Computed values

- Li7CoN4 (P42/nmc): HSE06 calculated minimum direct band gap 1.90 eV, calculated Eg^SOC 1.76 eV
- monoclinic Ba₃Sn₂P₄ (P2₁/c): HSE06 calculated minimum direct band gap 1.55 eV, calculated Eg^SOC 1.45 eV, calculated minimum vertical band gap in the presence of SOC 1.55 eV
- monoclinic LaBi₃Se₆ (P2₁/m): HSE06 calculated minimum direct band gap 1.62 eV, calculated Eg^SOC 0.80 eV, calculated minimum vertical band gap in the presence of SOC 1.01 eV
- Cu2CdSiSe4 (I-42m): HSE06 calculated minimum direct band gap 1.52 eV, calculated Eg^SOC 1.48 eV
- trigonal Rb₃SrPb₂F₉ (P3̄m1): HSE06 calculated minimum direct band gap 4.92 eV, calculated Eg^SOC 4.42 eV, calculated minimum vertical band gap in the presence of SOC 4.42 eV
- orthorhombic Na₂Ba₄W₂O₁₁ (Amm2): HSE06 calculated minimum direct band gap 4.88 eV, calculated Eg^SOC 4.81 eV, calculated minimum vertical band gap in the presence of SOC 4.85 eV
- orthorhombic EuZnH₄ (Pnma): HSE06 calculated minimum direct band gap 1.87 eV
- tetragonal Ba₂Cu₂AmNbO₈ (P4/mmm): HSE06 calculated minimum direct band gap 1.52 eV
- rhombohedral ordered Ba₀.₆Sr₀.₄Cl₂ (R3̄m): HSE06 calculated minimum direct band gap 6.73 eV, calculated Eg^SOC 6.69 eV
- monoclinic K₃CuPd₂F₉ (C2/m): HSE06 calculated minimum direct band gap 3.10 eV
- monoclinic BiGaO₃ (Cm): r²SCAN calculated minimum direct band gap 3.45 eV, calculated Eg^SOC 2.38 eV
- monoclinic K₆BrCl₅ (C2/m): HSE06 calculated minimum direct band gap 6.28 eV, calculated Eg^SOC 6.16 eV, calculated minimum vertical band gap in the presence of SOC 6.16 eV
- monoclinic C₁₄H₁₀ClN₃Pd (C2/c): HSE06 calculated minimum direct band gap 2.68 eV, calculated Eg^SOC 2.65 eV
- tetragonal CdFeNpO₆ (P4₂nm): HSE06 calculated minimum direct band gap 2.41 eV, calculated Eg^SOC 2.18 eV
- orthorhombic La₂CrO₅ (Pnma): HSE06 calculated minimum direct band gap 3.26 eV
- BaReO4F (C2/m): HSE06 calculated minimum direct band gap 5.53 eV, calculated Eg^SOC 5.49 eV, calculated minimum vertical band gap in the presence of SOC 5.49 eV